Calculated properties

PBE0-D3(BJ)//ωB97X-D3(BJ) run on gas-phase ion-pair formation e⁻ + Ta(O)Me3 → Ta(O)Me2⁺ + CH3⁻ + e⁻ (remark: not checked against measurements) finished: thermodynamic threshold (T = 0 K) = 10.77 eV
B2GP-PLYP-D3(BJ)//ωB97X-D3(BJ) run on gas-phase dissociative ionization e⁻ + HfCp(OMe)2 → HfCp(OMe)⁺ + OCH3 + 2 e⁻ (remark: not checked against measurements) finished: thermodynamic threshold (T = 0 K) = 10.95 eV
ωB97M-V//ωB97X-D3(BJ) run on electron-attachment-induced fragmentation of vapor-phase HfO(OH)2 into Hf(OH)2⁻ and neutral O (remark: not checked against measurements) finished: thermodynamic threshold (T = 0 K) = 6.68 eV
r2SCAN-D4//ωB97X-D3(BJ) run on gas-phase dissociative ionization e⁻ + SiEtF3 → SiEtF2⁺ + F + 2 e⁻ (remark: not checked against measurements) finished: thermodynamic threshold (T = 0 K) = 14.48 eV
B2GP-PLYP-D3(BJ)//ωB97X-D3(BJ) run on gas-phase dissociative electron attachment e⁻ + Ru(allyl)I(CO)2 → RuI(CO)2 + allyl⁻ (remark: not checked against measurements) finished: thermodynamic threshold (T = 0 K) = 2.24 eV
PBE0-D3(BJ)//ωB97X-D3(BJ) run on gas-phase ion-pair formation e⁻ + GaH3(OMe2) → GaH3⁻ + Me2O⁺ + e⁻ (remark: not checked against measurements) finished: thermodynamic threshold (T = 0 K) = 9.83 eV
PBE0-D3(BJ)//ωB97X-D3(BJ) run on gas-phase ion-pair formation e⁻ + GaMe(NMe2)2 → GaMe(NMe2)⁺ + NMe2⁻ + e⁻ (remark: not checked against measurements) finished: thermodynamic threshold (T = 0 K) = 8.74 eV
ωB97M-V//ωB97X-D3(BJ) run on ion-pair production in the gas phase (e + Pd(OAc)2 → Pd(OAc)⁺ + OAc⁻ + e) (remark: not checked against measurements) finished: thermodynamic threshold (T = 0 K) = 8.78 eV
B2GP-PLYP-D3(BJ)//ωB97X-D3(BJ) run on gas-phase dissociative ionization e⁻ + SnCp(OH) → SnCp + OH⁺ + 2 e⁻ (remark: not checked against measurements) finished: thermodynamic threshold (T = 0 K) = 16.95 eV
B2GP-PLYP-D3(BJ)//ωB97X-D3(BJ) run on gas-phase dissociative electron attachment e⁻ + Se(SiMe3) → Se + SiMe3⁻ (remark: not checked against measurements) finished: thermodynamic threshold (T = 0 K) = 2.65 eV
ωB97M-V//ωB97X-D3(BJ) run on gas-phase EI fragmentation IrCl(OH) + e⁻ → [Ir(OH)]⁺ + Cl + 2e⁻ (remark: not checked against measurements) finished: thermodynamic threshold (T = 0 K) = 12.73 eV
r2SCAN-D4//ωB97X-D3(BJ) run on gas-phase dissociative ionization e⁻ + Ta(NtBu)Cl3 → TaCl3 + NtBu⁺ (rearranged) + 2 e⁻ (remark: not checked against measurements; a ground state's spin is unsure) finished: thermodynamic threshold (T = 0 K) = 12.04 eV
r2SCAN-D4//ωB97X-D3(BJ) run on gas-phase electron-impact dissociative ionization B(SiH3)Cl2 + e⁻ → SiH3⁺ + BCl2 + 2e⁻ (remark: not checked against measurements) finished: thermodynamic threshold (T = 0 K) = 11.69 eV
B2GP-PLYP-D3(BJ)//ωB97X-D3(BJ) run on the gas-phase dissociative ionization e⁻ + ZrCl2(NEt2) → ZrCl(NEt2)⁺ (rearranged) + Cl + 2 e⁻ (remark: not checked against measurements) finished: thermodynamic threshold (T = 0 K) = 11.15 eV
B2GP-PLYP-D3(BJ)//ωB97X-D3(BJ) run on gas-phase dissociative ionization e⁻ + Hf(NMe2)3(OiPr) → Hf(NMe2)3 + OiPr⁺ (rearranged) + 2 e⁻ (remark: not checked against measurements) finished: thermodynamic threshold (T = 0 K) = 11.08 eV
PBE0-D3(BJ)//ωB97X-D3(BJ) run on gas-phase dissociative electron attachment e⁻ + ZrCp(OH) → Zr(OH) + Cp⁻ (remark: not checked against measurements) finished: thermodynamic threshold (T = 0 K) = 3.01 eV
ωB97M-V//ωB97X-D3(BJ) run on gas-phase dissociative ionization e⁻ + RuCpCl(CO) → RuCpCl + CO⁺ + 2 e⁻ (remark: not checked against measurements) finished: thermodynamic threshold (T = 0 K) = 15.56 eV
r2SCAN-D4//ωB97X-D3(BJ) run on gas-phase ion-pair formation e⁻ + MoCpMe2 → MoMe2⁺ + Cp⁻ + e⁻ (remark: not checked against measurements; a ground state's spin is unsure) finished: thermodynamic threshold (T = 0 K) = 8.86 eV
B2GP-PLYP-D3(BJ)//ωB97X-D3(BJ) run on dissociative electron capture by ClO to give O + Cl⁻ in the gas phase (remark: not checked against measurements) finished: thermodynamic threshold (T = 0 K) = -0.99 eV
r2SCAN-D4//ωB97X-D3(BJ) run on the gas-phase dissociative ionization e⁻ + TaOCl3 → TaCl3⁺ + O + 2 e⁻ (remark: not checked against measurements) finished: thermodynamic threshold (T = 0 K) = 15.74 eV
r2SCAN-D4//ωB97X-D3(BJ) run on gas-phase electron-impact dissociative ionization RhF2(NH2) + e⁻ → NH2⁺ + RhF2 + 2e⁻ (remark: not checked against measurements; a ground state's spin is unsure) finished: thermodynamic threshold (T = 0 K) = 13.28 eV
r2SCAN-D4//ωB97X-D3(BJ) run on the gas-phase dissociative ionization e⁻ + GaMe(OiPr) → Ga(OiPr)⁺ + CH3 + 2 e⁻ (remark: not checked against measurements) finished: thermodynamic threshold (T = 0 K) = 9.52 eV
ωB97M-V//ωB97X-D3(BJ) run on gas-phase ion-pair formation e⁻ + Ir(NMe2)3 → Ir(NMe2)2⁺ + NMe2⁻ + e⁻ (remark: not checked against measurements; a ground state's spin is unsure) finished: thermodynamic threshold (T = 0 K) = 9.56 eV
ωB97M-V//ωB97X-D3(BJ) run on dissociative electron capture by BrCl to give Br + Cl⁻ in the gas phase (remark: not checked against measurements) finished: thermodynamic threshold (T = 0 K) = -1.43 eV
ωB97M-V//ωB97X-D3(BJ) run on gas-phase dissociative ionization e⁻ + HfCp(NMe2)3 → Hf(NMe2)3⁺ + Cp + 2 e⁻ (remark: not checked against measurements) finished: thermodynamic threshold (T = 0 K) = 9.69 eV
ωB97M-V//ωB97X-D3(BJ) run on gas-phase ion-pair formation e⁻ + c-C4F7 → C4F6⁺ (SMILES FC1(F)[C]C(F)(F)C1(F)F) (rearranged) + F⁻ + e⁻, parent molecule: heptafluorocyclobutyl radical (remark: not checked against measurements) finished: thermodynamic threshold (T = 0 K) = 8.83 eV
ωB97M-V//ωB97X-D3(BJ) run on gas-phase dissociative ionization e⁻ + GeMe2(NMe2) → GeMe(NMe2) + CH3⁺ + 2 e⁻ (remark: not checked against measurements) finished: thermodynamic threshold (T = 0 K) = 11.17 eV
B2GP-PLYP-D3(BJ)//ωB97X-D3(BJ) run on gas-phase dissociative electron attachment e⁻ + GaH2(OtBu) → GaH2⁻ + OtBu (remark: not checked against measurements) finished: thermodynamic threshold (T = 0 K) = 3.12 eV
r2SCAN-D4//ωB97X-D3(BJ) run on electron-attachment-induced fragmentation of vapor-phase GaHI into GaH⁻ and neutral I (remark: not checked against measurements) finished: thermodynamic threshold (T = 0 K) = 1.69 eV
B2GP-PLYP-D3(BJ)//ωB97X-D3(BJ) run on gas-phase dissociative ionization e⁻ + SiH2Ph → SiHPh + H⁺ + 2 e⁻ (remark: not checked against measurements) finished: thermodynamic threshold (T = 0 K) = 16.32 eV
ωB97M-V//ωB97X-D3(BJ) run on the gas-phase ion-pair formation e⁻ + C2HCl3 → CCl2CH⁺ (rearranged) + Cl⁻ + e⁻, parent molecule: trichloroethylene (remark: not checked against measurements) finished: thermodynamic threshold (T = 0 K) = 8.81 eV
r2SCAN-D4//ωB97X-D3(BJ) run on gas-phase DEA channel Nb(NH2)3 + e⁻ → Nb(NH2)2 + NH2⁻ (remark: not checked against measurements) finished: thermodynamic threshold (T = 0 K) = 3.23 eV